Computed values

Within ωB97M-V with measured sublimation enthalpies and rev-vdW-DF2's formation energy of the solid, the reaction Co(iPr-dad)2(g) + 2 SiH4(g) → CoSi2(s) + 6 C2H4(g) + 4 HCN(g) + 6 H2(g) (iPr-dad: 1,4-diisopropyl-1,4-diazabutadiene) (remark: this method missed its lab check) is found to have a reaction enthalpy at 298 K of 7.38 eV. the net deposition reaction 5 Ti(CH3CH(CH3)O)4(gas) + 9 SiH2Cl2(gas) = Ti5Si3(solid) + 6 SiHCl3(gas) + 20 CH3C(CH3)O(gas) + 16 H2(gas) was studied in ωB97M-V with measured sublimation enthalpies and rev-vdW-DF2's formation energy of the solid (remark: this method missed its lab check), where its reaction enthalpy at 298 K equals 23.11 eV. the reaction Ti(CH3)2Cp2(g) + 2/3 Si3H8(g) → TiSi2(s) + 2 CpH(g) + 1/2 C2H4(g) + 5/3 H2(g) + CH4(g) was studied in ωB97M(2) with measured sublimation enthalpies and rev-vdW-DF2's formation energy of the solid (remark: the same calculation in ωB97M-V missed its lab check), where its reaction enthalpy at 298 K equals -0.57 eV. Within ωB97M(2) with measured sublimation enthalpies, the reaction Rh(EtCp)(chd)(g) + 2 chd(g) → Rh(s) + 3 C6H6(g) + 7/2 C2H2(g) + 4 H2(g) (chd: 1,3-cyclohexadiene) (remark: the same calculation in ωB97M-V missed its lab check) is found to have a reaction enthalpy at 298 K of 7.32 eV.